DFT results

Compound & System & Theory & Remark & Cl–Zn(surf) bond length [Å] & Height above the topmost non-hydrogen atom of the adsorbate-free surface [Å] \\
\hline
hydroxylated wurtzite ZnO(0001), with 5.6 bridging OH per nm² & Cl atom (bonded to Zn of the surface) of reacted AlCl3 (split into AlCl2 (on O and Zn) and Cl (on Zn)), coverage 0.92 per nm² & r2SCAN+rVV10 & the slab has an unscreened polarization field; other products may be lower & 2.37 & 0.6 \\